Simulation summary

According to DFT-HSE06, lithium replacing zinc (LiZn) in cubic ZnCd3Se4 [P-43m] (1 in 4) (remark: doubtful: it includes the strain energy of another functional's geometry) has a substitution energy of 0.77 eV. At the DFT-HSE06 level, phosphorus replacing oxygen (PO) (site 2 of 3) in monoclinic Ba6O5F [C2/m] (1 in 15) shows a substitution energy of 3.14 eV.